When the reaction SiH3(NiPr2) → SiH2(NiPr2)* + H* (SiH3(NiPr2) = (diisopropylamino)silane) at a full inhibitor layer of butanethiol (bound by BuSH → C4H9S* + ½ H2; 5.7 per nm²) on Ru (0001), bare (1.57 nm² cell, gas at 10 Pa) is calculated with transition-state theory on r2SCAN+rVV10 (remark: not checked against measurements; from a constrained structure, not a true saddle; with estimated vibrations), the Arrhenius E$_{a}$ of the reaction from the adsorbed state at 250 °C is 4.85 eV, the log10 of the attempt frequency for reaction from the adsorbed state in s⁻¹ at 250 °C is 12.7, the log10 of the surface reaction rate constant relative to the adsorbed state, k in s⁻¹, T = 250 °C is -34.0 and the decadic logarithm of the reaction probability per incident molecule at 250 °C is -48.9.
When the reaction O-H* + Ru(EtCp)2 → O-Ru(EtCp)* + EtCpH (Ru(EtCp)2 = bis(ethylcyclopentadienyl)ruthenium) at a full inhibitor layer of (dimethylamino)trimethylsilane (bound by SiMe3(NMe2) + H* → SiC3H9* + C2H7N; 2.0 per nm²) on β-Si$_{3}$N$_{4}$(0001) with 6.0 OH/nm² and 6.0 NH/nm² (1.50 nm² cell, gas at 10 Pa) is calculated with transition-state theory on optB88-vdW//r2SCAN+rVV10 (remark: not checked against measurements; an unconfirmed saddle; the slab has a lower form; with estimated vibrations), the Arrhenius E$_{a}$ of the reaction from the adsorbed state at 250 °C is 3.27 eV, the log10 of the surface reaction rate constant relative to the adsorbed state, k in s⁻¹, T = 250 °C is -18.3, the log k$_{b}$ (base 10, backward reaction, s⁻¹) at 250 °C is 10.8 and the decadic logarithm of the reaction probability per incident molecule at 250 °C is -29.5.